adsorbate-free Ru(0001), surface Ru atom (bonded to 9 Ru, and to C and O of the adsorbate; 0.1 Å above the adsorbate-free surface's top heavy atom) beside intact adsorbed acetone, adsorbed at an areal density of 0.99/nm² by PBEsol ΔSCF on r2SCAN+rVV10 geometries => core-level Ru 3d5/2 binding energy (from the Fermi level, calibrated to one measured line) 279.87 eV, core-level Ru 3d5/2 binding-energy shift (relative to the substrate's own line) -0.12 eV
clean RuAl(110), surface Ru atom (bonded to 6 Al and 4 Ru, and to Cl of the adsorbate; level with the adsorbate-free surface's top heavy atom; one of 4 alike) beside reacted SiMeCl3 (split into CH3Si (on Al and Ru) and 3 × Cl (on Al and Ru)), adsorbed at an areal density of 1.00/nm² by r2SCAN ΔSCF on r2SCAN+rVV10 geometries (remark: its lab check passed, but had no case like this; its calibration, in a metal, may not carry over; other products may be lower) => core-level Ru 3d5/2 binding energy (from the Fermi level, calibrated to one measured line) 278.58 eV